Simulation summary

PBEsol+D3 gives the (001) surface of LaPbO2Cl in P21/m (15.8 Å film) an IP of 4.98 eV.
hybrid DFT (HSE06) gives Al incorporated on the Ga sublattice (AlGa) (site 3 of 3) in a sheet of InGa₃Se₄ (1 of 12 replaced) (remark: doubtful) an IP of 6.38 eV.
DFT (PBEsol) gives ThCu₂P₂ (11-20) in P-3m1 (4.0 Å thick) an IP of 3.43 eV.
hybrid DFT (HSE06) gives the (010) surface of ZnTiO3 in Cmc21 (13.7 Å film) an IP of 7.07 eV.
PBEsol+D3(BJ) gives NaBeP (101) in P4/nmm (13.0 Å thick) an IP of 4.46 eV.
sX-LDA gives the (11-20) surface of Mg3N2 in R-3c (10.8 Å film) an IP of 3.37 eV.
hybrid DFT (HSE06) predicts that the (001) surface of CaGeO3 in C2/c (10.7 Å film) has an IP of 6.73 eV.
HSE06+D3(BJ) gives a sheet of ZrTi2SnSe8 in P2/m (2 layers) an IP of 6.08 eV.
DFT (PBEsol) predicts that the (100) surface plane of magnesium telluride (MgTe) in P4₂/mnm (3.9 Å thick) has an IP of 5.76 eV.
DFT (PBEsol) predicts that Rb₂Se₅ (010) in C2/m (21.2 Å thick) has an IP of 4.43 eV.
SOGGA predicts that Zn₂SeTe (110) in I-42d (6.2 Å thick) has an IP of 5.39 eV.
SOGGA gives a (110) film of Sr2V2O7 (about 12 Å thick (on the ordered crystal's own axes), with Se for the outermost O) an IP of 6.19 eV.